Simulation summary

When interstitial H next to interstitial H in θ-Al2O3 [C2/m] (charge +1, spin 1/2, about C1 symmetry, nucleus: Al with 6 O at 1.85 to 2.01 Å, 3.99 Å from the atom with the most spin) is calculated with r2SCAN on HSE06 geometries (remark: this charge is never the stable one; the isotropic part lacks core polarization), the isotropic ²⁷Al HFCC is 19.0 MHz and the ²⁷Al dipolar hyperfine coupling b (A∥ = a_iso + 2b) is 1.41 MHz.
We ran hybrid DFT (HSE06) on interstitial nitrogen neighboring interstitial nitrogen in wurtzite aluminium nitride (charge -1, spin 1/2, about C1 symmetry, nucleus: Al with 4 N at 1.80 to 1.86 Å, 2.58 Å from the atom with the most spin) (remark: the isotropic part lacks core polarization) and found that its isotropic ²⁷Al HFCC is 27.3 MHz and its ²⁷Al dipolar hyperfine coupling b (A∥ = a_iso + 2b) is 2.85 MHz.